Simulation summary

Ca2Rh4ZnGe3 (space group P-4m2) by DFT-r2SCAN -> unscreened plasma frequency 3.95 eV, root mean square (RMS) electron velocity on the Fermi surface 5.27 ×10⁵ m/s, product of resistivity and mean free path 17.1 ×10⁻¹⁶ Ω m², lowest plasma frequency ωp 3.26 eV, maximum plasma frequency 4.26 eV, best-axis ρλ 14.7 ×10⁻¹⁶ Ω m²
RbYbF3 (space group Pm-3m, #221) by DFT-r2SCAN -> unscreened plasma frequency 1.47 eV, root mean square (RMS) electron velocity on the Fermi surface 1.45 ×10⁵ m/s, product of resistivity and mean free path 83.9 ×10⁻¹⁶ Ω m², spin polarization of the current 13 %
Ca2YNi4Ga2 (space group C2/m, #12) by DFT-r2SCAN -> unscreened plasma frequency 4.13 eV, root mean square (RMS) electron velocity on the Fermi surface 4.35 ×10⁵ m/s, product of resistivity and mean free path 13.4 ×10⁻¹⁶ Ω m², lowest plasma frequency ωp 3.08 eV, maximum plasma frequency 5.28 eV, best-axis ρλ 9.15 ×10⁻¹⁶ Ω m²
CoRhTe4 (space group P2/m, #10) by r2SCAN+rVV10 -> unscreened plasma frequency 4.40 eV, root mean square (RMS) electron velocity on the Fermi surface 6.02 ×10⁵ m/s, product of resistivity and mean free path 16.2 ×10⁻¹⁶ Ω m², lowest plasma frequency ωp 3.33 eV, maximum plasma frequency 4.95 eV, best-axis ρλ 12.8 ×10⁻¹⁶ Ω m²